Computed values

We ran DFT (r2SCAN) on a (112)-oriented surface of manganese boride (Mn5B3) (I4/mcm) and found that its surface energy γ is 2.76 J m⁻².

We ran DFT (r2SCAN) on the (111) surface of PtThO (P4/nmm) and found that its surface energy γ is 1.17 J m⁻².

We ran DFT (r2SCAN) on a (110)-oriented surface of potassium titanium arsenide (K2TiAs2) (Ibam) and found that its surface energy γ is 0.27 J m⁻².

When a (11-21)-oriented surface of Zr-Ti-Cr-Mn compound ZrTiCrMn3 (P63mc) is calculated with DFT (r2SCAN), the surface energy γ is 2.01 J m⁻².

When a (001)-oriented surface of molybdenum carbide (MoC) (Amm2) is calculated with DFT (r2SCAN), the surface energy γ is 3.28 J m⁻².

When a (011)-oriented surface of barium lead niobium sulfide (Ba5PbNb2S10) (Fmm2) is calculated with DFT (r2SCAN), the surface energy γ is 0.40 J m⁻².

We ran DFT (r2SCAN) on a (100)-oriented surface of V-In-Ga compound V6InGa (Pm-3) and found that its surface energy γ is 1.99 J m⁻².

When a (0001)-oriented CrSBr surface (P-3m1) is calculated with r²SCAN+rVV10, the surface energy γ is 0.13 J m⁻².

We ran DFT (r2SCAN) on a (112)-oriented surface of manganese molybdenum oxide (Mn2MoO5) (I41/amd) and found that its surface energy γ is 0.55 J m⁻².

When a (210)-oriented surface of magnesium zinc sulfide (Mg3ZnS4) (P-43m) is calculated with DFT (r2SCAN), the surface energy γ is 0.87 J m⁻².

We ran r²SCAN+rVV10 on the (11-26) surface of HgReCl6 (R-3) and found that its surface energy γ is 0.28 J m⁻².

When a (041)-oriented surface of titanium oxide (Ti4O) (Cmce) is calculated with DFT (PBEsol), the surface energy γ is 2.11 J m⁻².

When the (10-11) surface of Ge3Te2Se (P-3m1) is calculated with r²SCAN+rVV10 (remark: perhaps lowered by a distortion), the surface energy γ is 0.37 J m⁻².

We ran DFT (r2SCAN) on the (100) surface of SmS (Fm-3m) and found that its surface energy γ is 0.65 J m⁻².

When a (21-30)-oriented surface of tantalum rhenium boride (TaReB4) (P-6m2) is calculated with DFT (r2SCAN), the surface energy γ is 3.23 J m⁻².

We ran r²SCAN+rVV10 on a (2-1-13)-oriented surface of cobalt iron niobium telluride (Co2FeNb3Te6) (P31m) (remark: may be polar) and found that its surface energy γ is 0.87 J m⁻².